surface-hydroxylated α-Al2O3(0001) with bridge-bonded OH at an areal density of 15.3 nm⁻², band of the symmetric C-H stretch of CH3 bonded to O (3 modes per cell) at the reacting site after the step O-H* + Hf(OMe)4 → O-Hf(OMe)3* + MeOH, 1.4 nm² cell; r²SCAN+rVV10 (remark: such values missed their lab check in r2SCAN+rVV10; the product may have lower forms); harmonic wavenumber of the lowest mode in the band: 2911 cm-1; harmonic frequency ω of the band's highest-frequency mode: 2948 cm-1; harmonic frequency ω seen with the IR field perpendicular to the surface plane: 2942 cm-1; harmonic frequency for in-plane polarization: 2928 cm-1
the reaction Ta(NH)Cl3* → Ta(HCl)NCl2* on N-terminated ε-TaN(10-11); harmonic transition-state theory on RPBE//rev-vdW-DF2 (remark: no saddle, and the path may rise further); log10(k_f/s⁻¹) at 200 °C: -7.7; log10(k_f/s⁻¹) at 300 °C: -3.9; log10(k_f/s⁻¹) at 400 °C: -1.2; log10(k_rev/s⁻¹) at 300 °C: 8.4